First-principles data

The 11 O atoms (those within 4 Å of the defect) at interstitial H (charge -1; as H on metal; nearest metals In at 1.9 Å, In at 2.0 Å, Zn at 2.2 Å, Ga at 3.2 Å and Zn at 3.3 Å) in amorphous InGaZnO4 of low density (5.53 g/cm³) was studied in r2SCAN (remark: not checked against measurements; a learned potential made the glass; usually not the lowest form at this charge; without the cell's charged background, about 0.2 eV higher per unit of positive charge), where its average O 1s XPS binding-energy shift (initial-state approximation, referenced to the same atoms without the defect) equals -0.20 eV.